DFT results

## KBeSb (space group P-6m2, #187)
AM05 results
elastic Debye temperature: 283.0 K

## Cs2PdH4 (space group P42/mnm), +3.6% uniaxial strain along [001]
PBEsol results
calculated band gap: 2.94 eV

## Ga$_6$P$_2$AsSb$_3$ (space group P3m1, #156)
SevenNet-l3i5 (machine-learned potential) results
lowest optical phonon at the zone centre (negative if imaginary): 29.59 cm⁻¹

## ScAl$_3$N$_4$ (space group P3m1, #156), +1% (0001) biaxial strain
vdW-DF2 results
energy relative to the unstrained cell: 2.427 meV/atom
mean in-plane stress, positive in tension: 3.323 GPa

## MgLa$_2$HfO$_6$ (space group R-3, #148)
r2SCAN+D3(BJ) results
mean electron effective mass: 2.46 m_e

## PtNi$_2$Ga (space group I-4m2, #119)
LDA results
formation energy: -0.39 eV/atom

## Ag$_3$Cu (space group P4/mmm, #123)
HSE03 results
density of states within about 0.2 eV of the Fermi level: 0.234 states/eV per atom

## Sr$_4$SnP (space group P4/mmm, #123)
PBEsol results
lowest optical phonon at the zone centre (negative if imaginary): 51.16 cm⁻¹
resistivity from phonons at 300 K (in the basal plane): 42.97 μΩ cm
resistivity from phonons at 300 K (along c): 30.51 μΩ cm
electron-phonon coupling constant λ: 0.151
electrons' mean free path at 300 K: 10.35 nm

## rhombohedral BaTiO3 (space group R3m)
HSE06 results
calculated smallest direct gap: 4.120 eV
experimental value: BaTiO3 (tetragonal, P4mm): smallest direct gap = 3.13 eV (single crystal, 298 K, from k^2 extrapolation, optical absorption edge)

## Lu$_2$OSeF$_2$ (space group R-3m, #166), +1% (11-20) biaxial strain
r2SCAN results
lattice constant c: 42.17 Å
density: 8.960 g/cm³
mean distance to the nearest neighbour: 2.341 Å
shortest distance from F to its first shell of neighbours: 2.216 Å
longest distance from F to its first shell of neighbours: 2.519 Å
strain normal to the (11-20) plane: -0.849 %

## K$_2$HfTeO$_6$ (space group Fm-3m, #225), uniaxial [001] strain of -2.4%
HSE06 results
calculated band gap: 4.49 eV

## CdCN$_2$ (space group R-3m, #166)
HSE06 results
calculated band gap: 0.00 eV

## Al$_2$Se$_2$Te (space group Immm, #71)
r2SCAN results
formation energy: -0.65 eV/atom

## CoFI (space group P2$_1$/m, #11)
r2SCAN+rVV10 results
formation energy: -1.29 eV/atom

## K$_2$CdSnS$_4$ (space group I-4, #82)
r2SCAN results
lowest optical phonon at the zone centre (negative if imaginary): 55.62 cm⁻¹
mean electronic relative permittivity: 4.188
long-wavelength refractive index (mean over directions): 2.046
birefringence (extraordinary less ordinary index): -0.091

## Cd$_2$Hg$_2$ZnSe$_5$ (space group Cm, #8), lattice fixed to that of Cd$_2$Hg$_2$ZnS$_5$
LDA results
calculated smallest direct gap: 0.327 eV